Calculated properties

zinc blende AlN co-doped with 16.7% Be and 16.7% Si on the cation sites, 0 GPa, Al32Be8Si8N48 quasirandom supercell, single configuration / DFT (LDA) (remark: not checked against measurements) / a-axis lattice parameter: 4.246 Å
zinc blende GaN co-doped with 8.33% Be and 8.33% Ge on the cation sites, 0 GPa, Ga40Be4Ge4N48 quasirandom supercell, single configuration / r2SCAN+rVV10 (remark: not checked against measurements) / a-axis lattice parameter: 4.444 Å
lithium and tantalum co-doped GaN, hexagonal BN-like polymorph with planarity enforced, 16.7% and 16.7% of cation sites respectively, 0 GPa, Ga32Li8Ta8N48 quasirandom supercell, single configuration / DFT-PBEsol (remark: not checked against measurements) / a-axis lattice parameter: 3.389 Å / cell length c: 4.570 Å
perovskite cell of 8 BaTiO3 units with co-substitution of 2 Ba by Y and 2 Ti by Al, single SQS, zero stress, space group Cm, pseudocubic a ≤ b ≤ c / r2SCAN+rVV10 (remark: not checked against measurements) / cell length a: 3.908 Å / unit-cell edge length b: 3.908 Å / unit-cell dimension c: 3.984 Å / unit-cell volume per formula unit (V/Z): 60.85 Å3 / mean interoctahedral B–X–B bond angle: 172.3 deg / largest deviation of α, β or γ from 90°: 0.3 deg
beryllium-doped ZnO, hexagonal BN-like polymorph with planarity enforced, 25% cation-site doping, +2% biaxial strain relative to the wurtzite phase's (0001) plane, one Zn36Be12O48 SQS cell / DFT (LDA) (remark: not checked against measurements) / a-axis lattice parameter: 3.115 Å / cell length c: 4.746 Å
Hf0.75Zr0.25O2 (Pca2₁) doped with Ti at 3.12% of the cation sublattice, 0 GPa, Hf23Zr8TiO64 quasirandom supercell, single configuration / DFT (LDA) (remark: not checked against measurements) / a-axis lattice parameter: 5.184 Å / cell parameter b: 4.977 Å / cell length c: 4.998 Å
CuI (F-43m) / DFT-PBEsol / a-axis length: 5.939 Å
superlattice of alternating (001) layers of rock-salt MgO and ZnO, 2/1 cation-plane stacking, stress-free, I4/mmm, pseudocubic a ≤ b / r2SCAN+rVV10 (remark: not checked against measurements) / cell length a: 4.216 Å / unit-cell edge length b: 4.216 Å / unit-cell dimension c: 4.209 Å / unit-cell volume per formula unit (V/Z): 18.70 Å3
beryllium (Be) (P6_3/mmc) / RPBE / a-axis length: 2.283 Å / cell length c: 3.594 Å
polar orthorhombic (Pca21) ZrO2 with Si on 3.12% of the cation sites and Sn on 3.12% of the cation sites, stress-free, one quasi-random Zr30SiSnO64 cell / DFT (LDA) (remark: not checked against measurements) / a-axis lattice parameter: 5.224 Å / cell parameter b: 5.001 Å / cell length c: 5.020 Å
zinc blende AlN co-doped with 37.5% Mg and 12.5% Mo on the cation sites, 0 GPa, Al24Mg18Mo6N48 quasirandom supercell, single configuration / r2SCAN+rVV10 (remark: not checked against measurements) / a-axis lattice parameter: 4.537 Å
calcium and hafnium co-doped AlN, hexagonal BN-like polymorph with planarity enforced, 8.33% and 8.33% of cation sites respectively, +1% biaxial strain relative to the wurtzite phase's (0001) plane, one Al40Ca4Hf4N48 SQS cell / DFT-r2SCAN (remark: not checked against measurements) / a-axis lattice parameter: 3.239 Å / cell length c: 4.502 Å
rock salt GaN with Ca on 16.7% of the cation sites and Sn on 16.7% of the cation sites, stress-free, one quasi-random Ga32Ca8Sn8N48 cell / DFT (LDA) (remark: not checked against measurements) / a-axis lattice parameter: 4.455 Å
Li+Ti co-substituted rocksalt AlN (cation-site fractions: 2.08% Li, 4.17% Ti), 0 GPa, Al45Ti2LiN48 quasirandom supercell, single configuration / DFT (LDA) (remark: not checked against measurements) / a-axis lattice parameter: 4.023 Å
zinc blende GaN co-doped with 6.25% Zn and 2.08% W on the cation sites, 0 GPa, Ga44Zn3WN48 quasirandom supercell, single configuration / r2SCAN+rVV10 (remark: not checked against measurements) / a-axis lattice parameter: 4.502 Å
rutile cell of 8 TiO2 formula units with 2 Ti replaced with Sc and 1 O atom removed, lowest-energy configuration found, (101) film coherently strained to IrO2, space group P1, ideal rutile axes / DFT (LDA) (remark: not checked against measurements; the film keeps a shear from its dopants' order) / cell length a: 4.604 Å / unit-cell edge length b: 4.442 Å / unit-cell dimension c: 3.044 Å